With HSE06+D3(BJ), we obtain for titanium monofluoride (No. 166) (at 3 GPa) a computed electronic band gap of 0.00 eV. Calculations on Ga2Ag2GeO6 (No. 12) (at 12 GPa) with DFT-HSE06 yield a computed electronic band gap of 2.62 eV. With DFT-r2SCAN, we obtain for full-Heusler SnCo2Ti a computed electronic band gap of 0.00 eV. Calculations on MgSr5Se5S (No. 8) with HISS yield a computed electronic band gap of 3.55 eV. With DSH, we obtain for NaK2Rb2F5 (sodium potassium rubidium fluoride) (No. 12) a computed electronic band gap of 12.11 eV. With DFT-HSE06, we obtain for RbAu3Si (rubidium gold silicide) (No. 160) (+0.5% biaxial strain in the (11-20) plane) a computed electronic band gap of 0.26 eV. With DFT-HSE06, we obtain for HgK2SiSe4 (No. 121) a computed electronic band gap of 2.73 eV. Calculations on Mg2GaSi (magnesium gallium silicide) (No. 38) (-2.25% uniaxial strain along [100]) with DFT-HSE06 yield a computed electronic band gap of 0.00 eV. With HSEsol, we obtain for ReAlSn (P4/nmm) a computed electronic band gap of 0.61 eV. Calculations on PtSnO (platinum tin oxide) (No. 156) with rVV10 yield a computed electronic band gap of 0.00 eV. With HSE12s+SOC, we obtain for Na5BiF8 (C2/m) (on the lattice of Ag5BiF8) a computed electronic band gap of 5.46 eV. Experiment gives unstrained CuGaS2 (chalcopyrite, I-42d) a band gap of 2.38 eV (298 K). With M11, we obtain for CuAu-type copper gallium sulfide (on the lattice of CuAlS2) a computed electronic band gap of 6.73 eV. Calculations on Ba3Sr intermetallic (No. 25) with DFT-HSE06 yield a computed electronic band gap of 0.00 eV. Calculations on Sc2InGaN4 (scandium indium gallium nitride) (No. 10) with DFT-HSE06 yield a computed electronic band gap of 2.79 eV. With DFT-HSE06, we obtain for RhCoPd2As2 (rhodium cobalt palladium arsenide) (No. 115) a computed electronic band gap of 0.00 eV. With DFT-HSE06, we obtain for AlB2N3 (No. 156) a computed electronic band gap of 4.41 eV.